According to r2SCAN, hcp-Ru STGB (11-24)[1-100] with Sn solute (one solute atom per 0.65 nm²) (remark: not checked against measurements; the host has moments that may be an artifact) has a free surface segregation energy E_seg (bulk Ru substitutional reference, most stable site on either fracture surface, exothermic negative) of -3.16 eV.